Calculated properties

With r2SCAN+rVV10, we obtain for wz-AlN with a cation-site Gd concentration of 41.7% (fully relaxed, single Al₂₈Gd₂₀N₄₈ SQS) a mean Z* of Al normal to the c axis of 2.66 e, an average Born effective charge of Al, ∥ c of 2.77 e, a mean Z* of Gd normal to the c axis of 3.20 e, an average Born effective charge of Gd, ∥ c of 3.33 e, a mean Z* of N normal to the c axis of -2.89 e and an average Born effective charge of N, ∥ c of -3.00 e.